Computed values

- tetragonal NiBaS$_2$ (P4/nmm), -1% [001] uniaxial strain: DFT-PBE DOS within ~0.2 eV of E$_F$ 0.498 states/eV per atom, strain energy per atom 0.794 meV atom⁻¹, uniaxial stress (tension positive) -1.037 GPa